DFT results

compound & symmetry & case & theory & remark & result \\
\hline
amorphous SiO2 with 4.1 OH per nm² & - & C atom (in C8H11O2Si; bonded to 3 H and O; one of 2 alike) of the adsorbed product of the step O-H* + SiPh(OMe)3 → O-SiPh(OMe)2* + MeOH, coverage 0.69 per nm² & PBEsol ΔSCF on r2SCAN+rVV10 geometries & not checked against measurements; one small patch, and a learned potential made the glass; the surface is metastable, as it has a lower form; the product may have lower forms & core-level C 1s binding-energy shift (relative to C bonded to 3 H and O in gaseous SiPh(OMe)3) 0.19 eV \\
non-crystalline HfO2 with 6.7 surface OH per nm² & - & reaction O-H* + O-Hf(NMe2)3* → (O)2Hf(NMe2)2* + HNMe2 (later ligand exchange; following O-H* + Hf(NMe2)4 → O-Hf(NMe2)3* + HNMe2; the grafted Hf is bonded to one O and one OH of the surface), 1.19 nm² cell & r2SCAN+rVV10 & not checked against measurements; one patch of a glass that a learned potential made & reaction energy to the separated products -0.12 eV; energy of reaction to the separated products, best of the sites examined -0.18 eV; energy of reaction to the adsorbed products (desorption not included) -0.80 eV; desorption energy E_des (gaseous product) 0.68 eV \\
Cu transport along the (11-24)/[1-100] symmetric tilt grain boundary in hexagonal close-packed Ru & - & - & r2SCAN & this method missed its lab check & segregation energy relative to the most stable site in bulk Ru (negative = favourable) -0.59 eV \\
NiCl2* + SiH3* -> NiCl* + SiH3Cl* on Si-terminated NiSi2 (111) & - & - & r2SCAN+rVV10//rev-vdW-DF2 & the same calculation in rev-vdW-DF2 missed its lab check; the saddle is only one stage's, and another may be higher; DFT didn't follow the whole path & reaction barrier referenced to the separately adsorbed reactants 0.83 eV \\
amorphous In-Ga-Zn-O (In:Ga:Zn = 1:1:2) & - & In atom (with a share of the trapped electrons; neighbours O at 2.09, 2.12 and 2.15 Å; nearest metal Zn at 2.65 Å; 2.56 Å from the defect) at interstitial H (charge -1; as a hydroxyl; nearest metals In at 2.5 Å, In at 2.6 Å, Zn at 2.6 Å, Zn at 2.8 Å and In at 2.9 Å) & r2SCAN & a learned potential made the glass; metals trap two of the electrons, and in HSE06 such forms are almost never as stable as charge +1 & sphere-projected s population difference for the same atom (defective minus defect-free) 0.18 \\
a 5-layer stack of WS2 in AbA CaC AbA CaC AbA stacking & - & sites lettered from the bottom, anions in capitals & LDA & not checked against measurements & difference in mean electrostatic potential at the atomic sites (layer 2 minus layer 1, counted from the bottom) 90.4 mV; difference in mean electrostatic potential at the atomic sites (layer 3 minus layer 2, counted from the bottom) -76.8 mV; difference in mean electrostatic potential at the atomic sites (layer 4 minus layer 3, counted from the bottom) 76.8 mV; difference in mean electrostatic potential at the atomic sites (layer 5 minus layer 4, counted from the bottom) -90.4 mV \\
gaseous MoCp(OMe)2 & - & name: (cyclopentadienyl)dimethoxomolybdenum & B2GP-PLYP-D3(BJ)//ωB97X-D3(BJ) & - & electronic energy of the S = 3/2 state relative to the S = 1/2 state 0.18 eV \\
dinickel silicide (Ni2Si) & Pnma & Cu_Si defect & PBEsol & not checked against measurements & relative formation energy of Cu (most stable site = 0) under extreme Ni-rich conditions, at which a native defect forms at no energy cost 0.00 eV; relative formation energy of Cu (most stable site = 0) under extreme Si-rich conditions, at which a native defect forms at no energy cost 2.28 eV; ΔEf relative to the most stable Cu site (midpoint chemical potentials) 0.65 eV \\
gas-phase ion-pair formation e⁻ + SnH2(iPr) → SnH(iPr)⁺ + H⁻ + e⁻ & - & - & ωB97M-V//ωB97X-D3(BJ) & not checked against measurements & thermochemical threshold at 0 K 8.87 eV \\
pristine Cu(111) & - & F atom (bonded to Ta; F-Ta 1.88 Å; one of 4 alike) of intact adsorbed TaF5, coverage 1.14 per nm² & r2SCAN ΔSCF on r2SCAN+rVV10 geometries & not checked against measurements & ΔEB(F 1s) vs. TaF5(g) (F bound to Ta, 1.84 Å from its heavy neighbor) after adding the work function Φ of the adsorbate-free surface -3.79 eV; initial-state part of the F 1s shift (relative to F bonded to Ta in gaseous TaF5, 1.84 Å from its heavy neighbour, after adding the adsorbate-free surface's work function) -1.01 eV; final-state (screening) part of the F 1s shift (relative to F bonded to Ta in gaseous TaF5, 1.84 Å from its heavy neighbour, after adding the adsorbate-free surface's work function) -2.78 eV \\
pristine Al(111) & - & Cl atom (in Cl3Si; bonded to Si; one of 2 alike) of reacted SiCl4 (split into Cl3Si (on Al) and Cl (on Al)), coverage 0.91 per nm² & r2SCAN+rVV10 & other products may be lower & bonded Cl–Si distance 2.06 Å; z coordinate relative to the highest non-hydrogen atom of the slab without adsorbate 3.8 Å \\
unfunctionalized TiN(100) & - & ordered monolayer of the carboxylic acid C5H10O2 (R-COOH → RCOO* + ½ H2, R = butyl), 3.2 molecules per nm², 2 per cell & rev-vdW-DF2 & not checked against measurements & reaction energy per molecule relative to the uncoated surface and gas-phase molecules (negative = favorable) -2.55 eV; ΔE_rxn per unit area (vs uncoated surface + gas, negative if exothermic) -8.2 eV/nm²; bare-surface work function Φ0 3.19 eV \\
a stack of α-In2Se3 (fourfold side down), α-In2Se3 (fourfold side up) and α-In2Se3 (fourfold side down) (bottom to top) in AbBcA BaCcB CaAbC stacking & - & sites lettered from the bottom, anions in capitals & rev-vdW-DF2 & not checked against measurements & Ev vs. top-surface vacuum level -6.419 eV; energy of the conduction band bottom with the top-side vacuum level set to zero -6.073 eV \\
the reaction cyclo[C(CH3)(SiH)CHCHCHCH]* → (MeCp)* + SiH* on Si-terminated PtSi(011) (axes b < a < c) & - & - & harmonic transition-state theory on optB88-vdW//rev-vdW-DF2 & the same calculation in rev-vdW-DF2 missed its lab check on barriers & log10(kf/s⁻¹) at 200 °C 7.8; log10(kf/s⁻¹) at 300 °C 8.8; log10(kf/s⁻¹) at 400 °C 9.5; common logarithm of the rate constant of the back reaction in s⁻¹ per site, at 300 °C and unit coverages 8.9 \\
amorphous Al2O3 with 7.2 OH per nm² & - & reaction Ru(tmm)(CO)3 → Ru(tmm)(CO)2* + CO (Ru(tmm)(CO)3 = tricarbonyl(trimethylenemethane)ruthenium) at a full inhibitor layer of acetylacetone (enol) (bound by Hacac + OH* → C5H7O2* + H2O; 3.6 per nm²), less one molecule per cell,, 1.11 nm² cell & rev-vdW-DF2//r2SCAN+rVV10 & not checked against measurements; an unconfirmed saddle; one patch of a glass that a learned potential made; the slab has a lower form & TS energy relative to separated reactants 1.92 eV; transition-state energy relative to the adsorbed state 2.29 eV; transition-state energy difference between the inhibited and uninhibited surfaces (inhibited − uninhibited, each at its best site) 1.05 eV \\
amorphous In-Ga-Zn oxide (In:Ga:Zn = 10:1:1) & - & O atom (bonded to 2 In and 2 Zn; 2.31 Å from the defect) at an O vacancy (charge +2; the missing O was bonded to 3 In and 1 Zn; nearest metals Zn at 2.3 Å, In at 2.3 Å, In at 2.4 Å, In at 2.7 Å and Zn at 3.1 Å) & HSE06 on r2SCAN geometries & such values missed their lab check; a learned potential made the glass & NQCC C_Q for ¹⁷O 1.24 MHz \\
gaseous MoOCl(NEtMe) & - & name: chloro(ethylmethylamido)oxomolybdenum & ωB97M-V//ωB97X-D3(BJ) & not checked against measurements; a ground state's spin is unsure & IE_ad 7.43 eV; vertical electron affinity 1.21 eV; adiabatic electron affinity 1.41 eV \\
pseudomorphic Si0.5Ge0.5(001)-2×1 on the Si lattice (−2.0% strain), with co-adsorbed H on sites surrounding the reaction site & - & reaction SiHCl3(g) → SiHCl2* + Cl* (dissociative adsorption) at the two atoms of one dimer (bare Si and bare Si), 2.36 nm² cell & rev-vdW-DF2//r2SCAN+rVV10 & r2SCAN+rVV10 missed its lab check on barriers; one random arrangement of the alloy & forward reaction barrier from the adsorbed state 0.28 eV; transition state energy with respect to the isolated reactants -0.12 eV; reverse barrier 2.08 eV; overall activation energy, largest rise from any state to a later one 0.28 eV \\
hexagonal lanthanum oxide & P-3m1 & Zn_La defect, net spin 0 μB at charge -1 and 1 μB at charge -2 & r2SCAN & one charge is never the lowest (negative U); such values missed their lab check & Franck–Condon shift dFC in charge state -1, from the geometry of charge state -2 1.51 eV \\
amorphous In-Ga-Zn-O (In:Ga:Zn = 4:2:3) & - & O atom (neighbours Zn at 2.02 Å (which has 5 O), Zn at 2.04 Å (4 O), In at 2.17 Å (6 O), In at 2.21 Å (5 O)), defect-free, quenched sample 3, 1 eV broadening, energy scale calibrated to ZnO's measured peak & r2SCAN with a full core hole & not checked against measurements; a learned potential made the glass & O K-edge XAS peak cross-section (1st of 4 peaks) 1.25 Mb; oxygen K-edge photoabsorption cross section at peak 2 of 4 0.72 Mb; σ_abs at the 3rd of 4 O K-edge peaks 0.60 Mb; absolute height of the 4th of 4 oxygen K-edge XAS peaks 0.59 Mb \\
hydrogenated amorphous silicon carbide (a-SiC:H, 42 at.% H, Si40C44H60 cell) & - & reaction Si-CH3 + HF → Si-F + CH4 of one molecule with one Si-CH3 bond, at one 1.89 Å bond picked for a low product, with the attacked Si bonded to 4 C, and the leaving C to 3 H and 1 Si at angles of 104°, 109° and 122° to the bond, at the transition state & r2SCAN+rVV10 & the glass is a bond-switching model & imaginary wavenumber ν̃‡ with the spectator glass atoms fixed 592 1/cm; Si–C distance (attacked atom to leaving atom) 2.32 Å; distance from the molecule-derived F to the attacked Si site 2.32 Å; internuclear distance r from the transferred H to the F of the attacking molecule 1.26 Å; separation between the departing carbon and the hydrogen being transferred 1.25 Å \\
wurtzite gallium nitride & - & F_i–Mg_Ga complex, charge -2 & r2SCAN & - & Bader charge on a single N atom at 2.0 Å from the defect centre -1.67 e; average partial charge from Bader analysis of 2 nitrogen atoms 2.1 Å away from the defect center -1.71 e; average partial charge from Bader analysis of 2 gallium atoms 2.4 Å away from the defect center 1.69 e; average partial charge from Bader analysis of 2 gallium atoms 2.7 Å away from the defect center 1.61 e; partial charge q from Bader analysis of one N atom 3.0 Å away from the defect center, the lower in signed value of 2 types there -1.72 e; q_Bader(N) at 3.0 Å from the defect centre (mean of 3 atoms, higher-valued of 2 distinct sets there) -1.60 e \\
P substituting for Ru at the Σ3 (111)[1-10] symmetric tilt grain boundary in CsCl-type RuAl & - & 1.62 solute atoms per nm² & PBEsol + Landauer transport & the same calculation in r2SCAN missed its lab check on pure metals' clean boundaries; may not be converged & excess specific resistance relative to the clean boundary 0.37 fΩ m²; Sharvin-corrected specific resistance 1.86 fΩ m²; average electron reflection coefficient 72.0 %; conductance per area from the Landauer formula 0.3864 ×10¹⁵ S/m² \\
polar orthorhombic (Pca21) Hf0.75Zr0.25O2 with Al on 12.5% of the cation sites and compensating vacancies on 3.12% of the O sites & - & stress-free, one quasi-random Hf21Zr7Al4O62 cell, single domain, axis 1 the long one and 3 along the polarization as counted from fluorite & HSE06 & not checked against measurements & elastic modulus C11 213 GPa; elastic modulus C22 371 GPa; elastic modulus C33 330 GPa; elastic modulus C23 123 GPa; elastic modulus C13 34 GPa; elastic modulus C12 104 GPa \\